Simulation summary

Li8O2Br3Cl (Amm2, orthorhombic)
functional: HSE06
density: 2.946 g/cm³
mean distance to the nearest neighbour: 2.141 Å
lattice constant a: 5.481 Å
lattice constant b: 5.480 Å
lattice constant c: 13.61 Å
mean distance from Br to its 9 nearest neighbours: 2.812 Å

Sn7Ge2Si5 (Imm2, orthorhombic), Bi_{Sn} (site 6 of 7), 1 in 14
functional: r2SCAN
substitution energy: 0.88 eV

LaScCu4 (P6/mmm), neutral H interstitial, 24-atom cell
functional: r2SCAN
largest shift of a host atom: 0.164 Å

MnBiS2Cl (Pnma), (010) surface, 3.8 Å film
functional: LDA
remark: not the ground state
largest spin moment on one atom: 4.478 μB

Na2TiO3, thin (001)-oriented layer, about 8 Å thick, with Ag for the outermost Na
functional: optB86b-vdW
computed smallest direct gap: 2.471 eV

LaTaN2O (Fmmm)
functional: MS1
onset of strong absorption (10 per μm): 1.690 eV
reflectance at 589 nm: 31.73 %
refractive index at 589 nm: 3.371
extinction coefficient at 589 nm: 0.803
refractive index at 193 nm: 2.240
extinction coefficient at 193 nm: 1.113

LaScGeO5 (C2/c), S substituting for O (site 1 of 3), 5% S
functional: HSE06
lattice constant a: 6.848 Å
lattice constant b: 9.367 Å
lattice constant c: 7.674 Å
mean distance from the doped site to its 3 nearest neighbours: 2.489 Å
change in volume per atom: 4.687 %

CaTaN2 (R-3m, rhombohedral)
functional: LDA
density of states within about 0.4 eV of the Fermi level: 0.327 states/eV per atom

YCo2Ge2 (P4/nmm), (100) surface, 4.0 Å film
functional: r2SCAN+rVV10
surface energy: 1.76 J/m2

chalcopyrite silver gallium diselenide, Au_{Ga}, 1 in 8
functional: HSE06
remark: doubtful: it includes the strain energy of another functional's geometry
substitution energy: 3.37 eV

LaY4Ag (P4/mmm, tetragonal)
functional: r2SCAN
density of states within about 0.2 eV of the Fermi level: 1.567 states/eV per atom

Zr3Mn3Ir3Si2Ge (Imm2, orthorhombic)
functional: PBEsol
longitudinal speed of sound in a polycrystal: 5.505 km/s
transverse speed of sound in a polycrystal: 2.730 km/s
elastic Debye temperature: 376.4 K